Crystal & System & Functional & Remark & Result \\
\hline
the reaction Cu(dmap)2* → Cu(CH3N(CH3)CH2CH(CH2)O)(dmap)* + H* on Al-terminated θ-CuAl2(001) precovered with 2.7 CH3CH(CH2)CH3 per nm² & 1.83 nm² cell, dmap: 1-dimethylamino-2-propoxide & harmonic transition-state theory on RPBE//rev-vdW-DF2 & the surface itself rearranges; the layer rearranges into a higher form than its reference, and a lower one may exist; the search may have missed a lower arrangement of the layer; any barrier to entering the layer is left out; may be too fast, as any rise to the separated fragments isn't counted & log10 of the reactive sticking coefficient at 300 °C, neglecting site blocking by the layer -22.7 \\
reaction PtCl2(CO)2* → PtCl2(CO)* + CO* on Si-terminated PtSi(011) (axes b < a < c) precovered with 3.8 N(CH3)2 per nm² & supercell area of 1.58 nm² & harmonic transition-state theory on RPBE//rev-vdW-DF2 & any barrier to entering the layer is left out; DFT didn't follow the whole path; may be too fast, as any rise to the separated fragments isn't counted & log10 of the reactive sticking coefficient at 300 °C, neglecting site blocking by the layer -20.7 \\
the reaction NiCl2* → NiCl* + Cl* on Al/Ni-terminated NiAl(110) precovered with 5.3 C2H5 per nm² & 0.94 nm² cell & harmonic transition-state theory on r2SCAN+rVV10//rev-vdW-DF2 & the same calculation in rev-vdW-DF2 missed its lab check on clean surfaces' barriers; the layer has a lower arrangement that the search missed; the saddle has no imaginary mode on a rigid slab; counts from the reactant's rearranged layer; the top may be too high, as its layer is in a higher form than the reactant's & log10 of the reactive sticking coefficient at 300 °C, neglecting site blocking by the layer 0.0 \\
O loss from WO2Cl2* to give WOCl2* and O* on the Si-terminated (112) facet of tetragonal-phase WSi2 already carrying 7.2 H adatoms per nm² & supercell area of 1.24 nm² & harmonic transition-state theory on rev-vdW-DF2 & this method missed its lab check on clean surfaces' barriers; may be too fast, as any rise to the separated fragments isn't counted & log10 of the reactive sticking coefficient at 300 °C, neglecting site blocking by the layer 0.0 \\
the reaction RhCl(CO)2* → RhCl(CO)* + CO* on Rh(211) precovered with 5.6 Al per nm² & 1.07 nm² cell & harmonic transition-state theory on r2SCAN+rVV10//rev-vdW-DF2 & the same calculation in rev-vdW-DF2 missed its lab check on clean surfaces' barriers; the slab's lower magnetic state isn't used; may be too fast, as any rise to the separated fragments isn't counted & log10 of the reaction probability per gas-surface collision at 300 °C 0.0 \\
the reaction Ru(dmbd)(CO)3* → Ru(dmbd)(CO)2* + CO* on Ru(0001) precovered with 3.8 CO per nm² & 1.59 nm² cell, dmbd: 2,3-dimethylbutadiene & harmonic transition-state theory on RPBE//rev-vdW-DF2 & may be too fast, as any rise to the separated fragments isn't counted & log10 of the reactive sticking coefficient at 300 °C, neglecting site blocking by the layer -6.2 \\
bond-breaking step HCOOH* → COOH* + H* on iodine-precovered molybdenum (321), 5.4 I nm⁻² & supercell area of 1.11 nm² & harmonic transition-state theory on r2SCAN+rVV10//rev-vdW-DF2 & the same calculation in rev-vdW-DF2 missed its lab check on clean surfaces' barriers; the layer rearranges into a higher form than its reference, and a lower one may exist; any barrier to entering the layer is left out; no saddle, as the path falls straight to the products & log10 of the reactive sticking coefficient at 300 °C, neglecting site blocking by the layer -0.3 \\
MoF5* dissociation to MoF4* + F* over Si-precovered, Si-terminated Mo3Si(110) (17.7 adatoms/nm²) & supercell area of 1.35 nm² & harmonic transition-state theory on r2SCAN+rVV10//rev-vdW-DF2 & the same calculation in rev-vdW-DF2 missed its lab check on clean surfaces' barriers; the barrier may be too high, as the path starts above the reactants' lowest state; the surface itself rearranges; the search may have missed a lower arrangement of the layer; the barrier may be too low, as DFT didn't follow the whole path & log10 of the reaction probability per gas-surface collision at 300 °C 0.0 \\
O2* → 2O* step on Ir(211) precovered with methylcyclopentadienyl (MeCp) at 1.6 per nm² & supercell area of 1.82 nm² & harmonic transition-state theory on r2SCAN+rVV10//rev-vdW-DF2 & the same calculation in rev-vdW-DF2 missed its lab check on clean surfaces' barriers; any barrier to entering the layer is left out; no saddle was found on the path & log10 of the reactive sticking coefficient at 300 °C, neglecting site blocking by the layer 0.0 \\
H loss from Si3H8* to give SiH3SiHSiH3* and H* on the Si-terminated (112) facet of tetragonal-phase MoSi2 already carrying 6.5 Br adatoms per nm² & supercell area of 1.24 nm² & harmonic transition-state theory on r2SCAN+rVV10//rev-vdW-DF2 & the same calculation in rev-vdW-DF2 missed its lab check on clean surfaces' barriers; the layer has a lower arrangement that the search missed; the surface itself rearranges; the layer rearranges into a higher form than its reference, and a lower one may exist & log10 of the reactive sticking coefficient at 300 °C, neglecting site blocking by the layer -11.5 \\
the reaction SiH4* → SiH3* + H* on Ni-terminated δ-Ni2Si(100) (axes b < a < c) precovered with 1.9 (EtCp) per nm² & 1.57 nm² cell & harmonic transition-state theory on rev-vdW-DF2 & this method missed its lab check on clean surfaces' barriers; any barrier to entering the layer is left out & log10 of the reactive sticking coefficient at 300 °C, neglecting site blocking by the layer 0.0 \\
elementary step Al(CH3)2Cl* ⟶ Al(CH3)Cl* + CH3* on Al3Ta(110) (Al termination) precovered with 8.6 CH3O/nm² & supercell area of 1.4 nm² & harmonic transition-state theory on RPBE//rev-vdW-DF2 & the layer has a lower arrangement that the search missed; the surface itself rearranges; the layer rearranges into a higher form than its reference, and a lower one may exist; may be too fast, as any rise to the separated fragments isn't counted & log10 of the reactive sticking coefficient at 300 °C, neglecting site blocking by the layer -31.4 \\
reaction SiH3N(CH3)2* → SiH2N(CH3)2* + H* on Ni/Si-terminated NiSi(111) precovered with 1.9 (EtCp) per nm² & supercell area of 1.54 nm² & harmonic transition-state theory on r2SCAN+rVV10//rev-vdW-DF2 & the same calculation in rev-vdW-DF2 missed its lab check on clean surfaces' barriers; the saddle has no imaginary mode on a rigid slab; any barrier to entering the layer is left out; the saddle is mainly another motion than the bond's breaking; may be too fast, as any rise to the separated fragments isn't counted & log10 of the reactive sticking coefficient at 300 °C, neglecting site blocking by the layer -0.1 \\
Ni(CO)4* → Ni(CO)3* + CO* on I-precovered, Si-terminated NiSi2(111) (5.2 I/nm²) & supercell area of 1.15 nm² & harmonic transition-state theory on RPBE//rev-vdW-DF2 & only an estimate, as no saddle converged; may be too fast, as any rise to the separated fragments isn't counted & log10 of the reactive sticking coefficient at 300 °C, neglecting site blocking by the layer -29.0 \\
the reaction Si3H8* → SiH3SiH2SiH2* + H* on Si-terminated C54-TiSi2(111) precovered with 3.7 N(CH3)2 per nm² & 1.36 nm² cell & harmonic transition-state theory on rev-vdW-DF2 & this method missed its lab check on clean surfaces' barriers; the surface itself rearranges; the layer rearranges into a higher form than its reference, and a lower one may exist; any barrier to entering the layer is left out & log10 of the reactive sticking coefficient at 300 °C, neglecting site blocking by the layer -9.4 \\
elementary step Nb(CH3)3Cl2* ⟶ Nb(CH3)2Cl2* + CH3* on NbSi2(10-12) (Si termination) precovered with 6.5 CH3/nm² & supercell area of 1.53 nm² & harmonic transition-state theory on r2SCAN+rVV10//rev-vdW-DF2 & the same calculation in rev-vdW-DF2 missed its lab check on clean surfaces' barriers; the barrier may be far too high, as the path may not begin at the reactant's lowest pose; the saddle has no imaginary mode on a rigid slab; the surface itself rearranges; the layer rearranges into a higher form than its reference, and a lower one may exist; may include a further rebuilding of the surface; may be too fast, as any rise to the separated fragments isn't counted & log10 of the reactive sticking coefficient at 300 °C, neglecting site blocking by the layer -19.4 \\